When Ti2ZnAl (P4/mmm, No. 123) is calculated with GGA-PBEsol, the bulk modulus is 121 GPa.
When Ni substituting for Si in beta-ZrSi (Cmcm) (1 in 12) is calculated with r²SCAN, the density of states within about 0.4 eV of the Fermi level is 0.420 states/eV per atom.
When NbV2Mo3Si2 (C2, No. 5) is calculated with GGA-PBEsol, the density of states within about 0.4 eV of the Fermi level is 0.499 states/eV per atom and the energy of mixing from V3Mo3Si2 and Nb3Mo3Si2 in the R32 structure is 24.86 meV/atom.
When chromium diphosphide (C2/m, No. 12) is calculated with HSE06, the density of states within about 0.2 eV of the Fermi level is 0.118 states/eV per atom.